Computed values

According to MACE-MPA-0 (machine-learned potential), SrMgPd2 (R-3m) has a modulus of rigidity (Hill average) of 23.47 GPa, a Young's modulus E in the Hill approximation of 60.13 GPa, an elastic constant C11 of 91.29 GPa, an elastic constant C12 of 36.40 GPa, an elastic constant C13 of 25.40 GPa and an elastic constant C33 of 64.36 GPa.

According to SevenNet-0 (machine-learned potential), Na2Ga2OSe3 (C2, no. 5) has a modulus of rigidity (Hill average) of 11.56 GPa, a Young's modulus E in the Hill approximation of 30.96 GPa, a VRH Poisson's ratio of 0.339, a longitudinal acoustic velocity (polycrystalline average) of 3.478 km s⁻¹, a polycrystalline shear wave velocity of 1.718 km s⁻¹ and a Debye temperature from elastic wave velocities of 201.2 K.

At the PET-OMat-S (machine-learned potential) level, RhPt4Al5 (P4/mmm, no. 123) shows a modulus of rigidity (Hill average) of 28.02 GPa, a Young's modulus E in the Hill approximation of 79.97 GPa, an elastic constant C11 of 184.5 GPa, an elastic constant C12 of 180.2 GPa, an elastic constant C13 of 179.5 GPa and an elastic constant C33 of 196.3 GPa.

At the PBEsol level, BeLiVO4 (I-4) shows a modulus of rigidity (Hill average) of 39.33 GPa, a Young's modulus E in the Hill approximation of 96.58 GPa, an elastic constant C11 of 100.5 GPa, an elastic constant C12 of 28.71 GPa and an elastic constant C13 of 42.84 GPa.

At the PBEsol level, CsGeTeS2 (P1, no. 1) shows a modulus of rigidity (Hill average) of 6.79 GPa, a Young's modulus E in the Hill approximation of 17.56 GPa, a VRH Poisson's ratio of 0.293, a longitudinal acoustic velocity (polycrystalline average) of 2.429 km s⁻¹ and a polycrystalline shear wave velocity of 1.313 km s⁻¹.

At the PET-OMAD-S (machine-learned potential) level, Ca2SnSe3 (P-3m1, no. 164) shows a modulus of rigidity (Hill average) of 30.00 GPa, a Young's modulus E in the Hill approximation of 75.18 GPa, an elastic constant C11 of 85.85 GPa, an elastic constant C12 of 26.42 GPa, an elastic constant C13 of 37.53 GPa and an elastic constant C33 of 82.00 GPa.

At the PET-MAD-S 1.6 (machine-learned potential) level, Sc2Ti4C3 (C2/m, no. 12) shows a modulus of rigidity (Hill average) of 71.58 GPa, a Young's modulus E in the Hill approximation of 177.7 GPa, a VRH Poisson's ratio of 0.241, a longitudinal acoustic velocity (polycrystalline average) of 7.225 km s⁻¹, a polycrystalline shear wave velocity of 4.220 km s⁻¹ and a Debye temperature from elastic wave velocities of 570.5 K.

According to PET-OMat-S (machine-learned potential), ordered SnS0.5Se1.5 (C2, no. 5) has a modulus of rigidity (Hill average) of 5.87 GPa, a Young's modulus E in the Hill approximation of 14.57 GPa, a VRH Poisson's ratio of 0.240, a longitudinal acoustic velocity (polycrystalline average) of 2.028 km s⁻¹, a polycrystalline shear wave velocity of 1.186 km s⁻¹ and a Debye temperature from elastic wave velocities of 121.4 K.